HSE06 hybrid DFT gives Co3Fe2Ni2Pt [#25] (remark: doubtful: it relaxed to a cell whose proportions differ from the given one's by over 8%) a formation energy of -0.27 eV/atom.
MACE-MPA-0 (machine-learned potential) predicts that Mo2CrRhN [P4/mmm] has a formation energy of -0.23 eV/atom.
SevenNet-0 (machine-learned potential) predicts that CCuNb2S2 [#156] has a formation energy of -0.71 eV/atom.
SCAN predicts that NaLaPb2O6 [P4/mmm] (remark: doubtful: it includes the strain energy of another functional's geometry) has a formation energy of -1.74 eV/atom.
WC gives LuGaO3 [C2/m] (remark: doubtful: it includes the strain energy of another functional's geometry) a formation energy of -2.65 eV/atom.
DFT-LDA gives Y4CoRhPd [P2/m] (remark: doubtful: it includes the strain energy of another functional's geometry) a formation energy of -0.51 eV/atom.
MACE-MPA-0 (machine-learned potential) predicts that Fe5GaNi6 [#12] has a formation energy of -0.10 eV/atom.
DFT (PBEsol) predicts that PuSi3 [#221] (remark: not the ground state) has a formation energy of -0.54 eV/atom.
optPBE-vdW gives Cu4Al3 [R3] (remark: doubtful: it includes the strain energy of another functional's geometry) a formation energy of -0.11 eV/atom.
PET-OMat-S (machine-learned potential) predicts that Al6Cu3Ru [#156] has a formation energy of -0.32 eV/atom.
r2SCAN meta-GGA gives Co3Ni4RuSi4 [#2] a formation energy of -0.41 eV/atom.
PET-OMat-S (machine-learned potential) predicts that Pt5Zn [#123] has a formation energy of -0.20 eV/atom.
SevenNet-0+D3(BJ) (machine-learned potential) gives AgCd2GaS2Se2 [#8] a formation energy of -0.50 eV/atom.
r2SCAN meta-GGA gives YLuBi [P4/nmm] a formation energy of -0.74 eV/atom.
rVV10 predicts that IrPu2 [#189] (remark: doubtful: it includes the strain energy of another functional's geometry) has a formation energy of -0.50 eV/atom.
HSE06+D3(BJ) predicts that MoNbSe4 [#51] (remark: doubtful: it includes the strain energy of another functional's geometry) has a formation energy of -0.82 eV/atom.
DFT-LDA predicts that C23H11F5O2S2 [P-1] (remark: doubtful: it includes the strain energy of another functional's geometry) has a formation energy of -0.27 eV/atom.
MACE-MPA-0 (machine-learned potential) predicts that Cd3Mg2S3Se2 [#44] has a formation energy of -0.93 eV/atom.
DFT (PBEsol) predicts that CaIn8Rh2Sr [#25] has a formation energy of -0.45 eV/atom.
vdW-DF3-opt1 gives Cu2Ga2SeTe3 [#38] (remark: doubtful: it includes the strain energy of another functional's geometry) a formation energy of -0.21 eV/atom.
MACE-MPA-0 (machine-learned potential) gives Ag2BeGeSe4 [#40] a formation energy of -0.26 eV/atom.
OFR2 gives MoPtSi3Ti [#38] (remark: doubtful: it includes the strain energy of another functional's geometry) a formation energy of -0.37 eV/atom.
PET-OMat-S (machine-learned potential) gives CuInPdTi [#216] a formation energy of -0.36 eV/atom.
r2SCAN meta-GGA gives CP2Sc4 [#139] a formation energy of -1.13 eV/atom.
r²SCAN+D3(BJ)+SOC predicts that HfAu4 [I4/mmm] has a formation energy of -0.38 eV/atom.
r2SCAN meta-GGA predicts that LaPb2Ru2Sr [#99] has a formation energy of -0.29 eV/atom.
optB86b-vdW gives Au3CuIn2 [#156] (remark: doubtful: it includes the strain energy of another functional's geometry) a formation energy of 0.02 eV/atom.
r2SCAN meta-GGA gives AgAuIn2S4 [#17] (remark: doubtful: it includes the strain energy of another functional's geometry) a formation energy of -0.49 eV/atom.
HSE06 hybrid DFT gives Pt4AgPdGe2 [Cm] a formation energy of -0.38 eV/atom.
r2SCAN meta-GGA gives GePd4 [#125] a formation energy of -0.31 eV/atom.
optB88-vdW predicts that AuNi4RuSi6 [#25] has a formation energy of -0.24 eV/atom.
r²SCAN+rVV10 predicts that Pd2Se3 [Cmcm] has a formation energy of -0.32 eV/atom.